Computed values

With HSE06, we obtain for the (001) surface of YRuO4 (P21/c) (3.6 Å film) a work function φ of 5.17 eV. With HSEsol, we obtain for a Pb_Bi center in Sr3Pd4Bi2Sb2 (P-3m1, no. 164) (1 in 8) an average DOS within approximately ±0.4 eV of the Fermi level of 0.255 states/eV per atom. With r²SCAN, we obtain for the (110) facet of Ni2AuCu (P4mm, no. 99) (5.7 Å film) a net magnetization of 0.35 μ_B/atom. With OFR2, we obtain for a 2D sheet of SnPtO4 (C2/m, no. 12) (3 layers) a calculated bandgap of 2.18 eV.